DFT results

According to SevenNet-0 (machine-learned potential), Sn3SiGe4 (Amm2) has a min. optical phonon freq. at Γ (imag. as negative) of 35.82 cm-1. At the N12 level, the magnesium cadmium zinc oxide MgCdZn2O4 (Cmmm) (sheared by +0.75% between the [010] and [001] axes) shows a min. optical phonon freq. at Γ (imag. as negative) of -50.84 cm-1. According to r2SCAN meta-GGA, Hf2Pt3 (I4/mmm) has a min. optical phonon freq. at Γ (imag. as negative) of 72.89 cm-1. According to DFT (PBEsol), Cd2YAsO6 (R3) has a min. optical phonon freq. at Γ (imag. as negative) of 79.45 cm-1, a mean electronic dielectric constant ε∞ of 4.801 and a n_avg (long-wavelength limit, mean over directions) of 2.191. At the HSE12s level, VPt (P4/mmm) shows a min. optical phonon freq. at Γ (imag. as negative) of 176.7 cm-1. According to DFT (PBEsol), the cesium potassium selenide CsKSe (C2/m) (using the CsTlSe cell parameters) has a min. optical phonon freq. at Γ (imag. as negative) of 21.89 cm-1, a mean electronic dielectric constant ε∞ of 3.980 and a n_avg (long-wavelength limit, mean over directions) of 1.995. At the HSE06 hybrid DFT level, Yb2ScInO (P4/mmm) shows a min. optical phonon freq. at Γ (imag. as negative) of 80.98 cm-1. According to SG4, La3Al2 intermetallic (Immm) has a min. optical phonon freq. at Γ (imag. as negative) of -34.69 cm-1. According to DFT (PBEsol), Na2AuBi intermetallic (Cmcm) has a min. optical phonon freq. at Γ (imag. as negative) of 39.09 cm-1. According to PET-OMAD-S (machine-learned potential), GaAlN2 (R-3m) (at 3 GPa) has a min. optical phonon freq. at Γ (imag. as negative) of 140.6 cm-1, an average lattice thermal conductivity at 300 K of 13.75 W/m-K, a lattice thermal conductivity perpendicular to the c axis at 300 K of 15.60 W/m-K, a lattice thermal conductivity in the c direction at 300 K of 10.04 W/m-K and a mean κ_lat of the monoisotopic crystal at T = 300 K of 13.82 W/m-K. At the HSE06 hybrid DFT level, LaY2In3 intermetallic (P4/mmm) shows a min. optical phonon freq. at Γ (imag. as negative) of 68.38 cm-1. According to rVV10, BI3 (P63/m) has a min. optical phonon freq. at Γ (imag. as negative) of 29.79 cm-1.